We ran r2SCAN+rVV10 on a 5-atom palladium nucleus on the graphene surface (without surface reaction) (remark: this method missed its lab check) and found that its energy of the heaped or upright form less the flat-lying form is -1.31 eV.

We ran RPBE//rev-vdW-DF2 on Al(C2H5)3* dissociation to Al(C2H5)2* and C2H5* on the Al-terminated θ-CuAl2(001) surface at an acac precoverage of 1.1 nm⁻² (1.83 nm² cell, acac: acetylacetonate) and found that its TS energy vs. gas-phase reactant is 0.25 eV.

When B-substituted wurtzite Al0.67Sc0.33N (4.17% cation-site substitution) (unstressed, disorder represented by a single Al30Sc16B2N48 quasirandom cell) is calculated with PBEsol (remark: not checked against measurements), the lattice parameter a is 3.271 angstrom and the c-axis lattice parameter is 4.894 angstrom.

We ran a collision-limit estimate on ωB97M(2)//PBE0-D3(BJ) on the gas-phase reaction AlH3(NEtMe2) → AlH2(NEtMe2) + H (remark: not checked against measurements) and found that its log10 k∞ (s⁻¹), upper bound, 200 °C is -24.4, its log10 k∞ (s⁻¹), upper bound, 300 °C is -17.2 and its log10 k∞ (s⁻¹), upper bound, 400 °C is -12.1.